Computed values

| formula | space group | system | method | result |
|---|---|---|---|---|
| Ac2IrTe | #166 | Ir-193 Mossbauer data | r²SCAN+rVV10 | quadrupole splitting (Ir) -1.45 mm/s; field gradient Vzz (Ir) -9.37 ×10²¹ V/m²; field gradient's asymmetry (Ir) 0.00 |
| Pd5Cu2Au | #139 | Au-197 Mossbauer data | DFT-r2SCAN | quadrupole splitting (Au) -0.48 mm/s; field gradient Vzz (Au) -4.57 ×10²¹ V/m²; field gradient's asymmetry (Au) 0.00 |
| Pd12Au6Al | #148 | Au-197 Mossbauer data | DFT-r2SCAN | quadrupole splitting (Au) -0.17 mm/s; field gradient Vzz (Au) -1.58 ×10²¹ V/m²; field gradient's asymmetry (Au) 0.09 |
| AuAlO2 | #166 | Au-197 Mossbauer data | DFT-r2SCAN | quadrupole splitting (Au) -1.36 mm/s; field gradient Vzz (Au) -12.8 ×10²¹ V/m²; field gradient's asymmetry (Au) 0.00 |
| Sr3Ir4Ge4 | I-43m | 193Ir Mössbauer spectrum | DFT-r2SCAN | quadrupole splitting (Ir) -0.67 mm/s; field gradient Vzz (Ir) -4.35 ×10²¹ V/m²; field gradient's asymmetry (Ir) 0.00 |
| BaAuSb2 | Cmcm | 197Au Mössbauer spectrum | r²SCAN+rVV10 | quadrupole splitting (Au) 0.69 mm/s; field gradient Vzz (Au) 6.50 ×10²¹ V/m²; field gradient's asymmetry (Au) 0.17 |
| Zr6NiAu2 | #189 | Au-197 Mossbauer data | DFT-r2SCAN | quadrupole splitting (Au) 3.48 mm/s; field gradient Vzz (Au) 32.8 ×10²¹ V/m²; field gradient's asymmetry (Au) 0.00 |
| NdAuSb2 | P4/nmm | 197Au Mössbauer spectrum | r²SCAN+rVV10 | quadrupole splitting (Au) -0.21 mm/s; field gradient Vzz (Au) -2.02 ×10²¹ V/m²; field gradient's asymmetry (Au) 0.00 |
| SrAg2Au | Cmcm | 197Au Mössbauer spectrum | DFT-r2SCAN | quadrupole splitting (Au) 1.95 mm/s; field gradient Vzz (Au) 18.3 ×10²¹ V/m²; field gradient's asymmetry (Au) 0.15 |
| Ni2Cu3Au2 | #12 | Au-197 Mossbauer data | DFT-r2SCAN | quadrupole splitting (Au) 0.36 mm/s; field gradient Vzz (Au) 2.97 ×10²¹ V/m²; field gradient's asymmetry (Au) 0.98 |
| AgAuSe2 | #12 | Au-197 Mossbauer data | DFT-r2SCAN | quadrupole splitting (Au) 2.11 mm/s; field gradient Vzz (Au) 19.4 ×10²¹ V/m²; field gradient's asymmetry (Au) 0.41 |
| K3AuSe2 | #167 | Au-197 Mossbauer data | r²SCAN+rVV10 | quadrupole splitting (Au) -5.77 mm/s; field gradient Vzz (Au) -54.4 ×10²¹ V/m²; field gradient's asymmetry (Au) 0.00 |
| SrNi3Au2 | P6/mmm | 197Au Mössbauer spectrum | DFT-r2SCAN | quadrupole splitting (Au) -3.70 mm/s; field gradient Vzz (Au) -34.9 ×10²¹ V/m²; field gradient's asymmetry (Au) 0.00 |
| Mg8NiAu2 | #12 | Au-197 Mossbauer data | DFT-r2SCAN | quadrupole splitting (Au) 1.03 mm/s; field gradient Vzz (Au) 8.42 ×10²¹ V/m²; field gradient's asymmetry (Au) 0.99 |
| MgPdPtAu | Pmmm | 197Au Mössbauer spectrum | DFT-r2SCAN | quadrupole splitting (Au) -1.33 mm/s; field gradient Vzz (Au) -11.6 ×10²¹ V/m²; field gradient's asymmetry (Au) 0.69 |
| NiIrAsO6 | #163 | Ir-193 Mossbauer data | DFT-r2SCAN | quadrupole splitting (Ir) 0.50 mm/s; field gradient Vzz (Ir) 3.25 ×10²¹ V/m²; field gradient's asymmetry (Ir) 0.00 |
| CaIr2Zn3 | #63 | Ir-193 Mossbauer data | DFT-r2SCAN | quadrupole splitting (Ir) -5.95 mm/s; field gradient Vzz (Ir) -38.1 ×10²¹ V/m²; field gradient's asymmetry (Ir) 0.27 |
| SmAuSb2 | P4/nmm | 197Au Mössbauer spectrum | r²SCAN+rVV10 | quadrupole splitting (Au) -0.13 mm/s; field gradient Vzz (Au) -1.27 ×10²¹ V/m²; field gradient's asymmetry (Au) 0.00 |
| Ac4IrBr5 | Immm | 193Ir Mössbauer spectrum | r²SCAN+rVV10 | quadrupole splitting (Ir) -7.12 mm/s; field gradient Vzz (Ir) -44.3 ×10²¹ V/m²; field gradient's asymmetry (Ir) 0.51 |
| PaCoAu | #63 | Au-197 Mossbauer data | DFT-r2SCAN | quadrupole splitting (Au) -2.17 mm/s; field gradient Vzz (Au) -20.4 ×10²¹ V/m²; field gradient's asymmetry (Au) 0.02 |
| IrPdAl4 | #12 | Ir-193 Mossbauer data | DFT-r2SCAN | quadrupole splitting (Ir) -1.78 mm/s; field gradient Vzz (Ir) -10.7 ×10²¹ V/m²; field gradient's asymmetry (Ir) 0.72 |
| Ir2Zn5 | #15 | Ir-193 Mossbauer data | DFT-r2SCAN | quadrupole splitting (Ir) -1.73 mm/s; field gradient Vzz (Ir) -9.84 ×10²¹ V/m²; field gradient's asymmetry (Ir) 0.96 |
| Ti2IrPtCu2In2 | P-4m2 | 193Ir Mössbauer spectrum | DFT-r2SCAN | quadrupole splitting (Ir) 0.17 mm/s; field gradient Vzz (Ir) 1.09 ×10²¹ V/m²; field gradient's asymmetry (Ir) 0.00 |
| Zr9Mo4Ir | #194 | Ir-193 Mossbauer data | DFT-r2SCAN | quadrupole splitting (Ir) 5.54 mm/s; field gradient Vzz (Ir) 35.9 ×10²¹ V/m²; field gradient's asymmetry (Ir) 0.00 |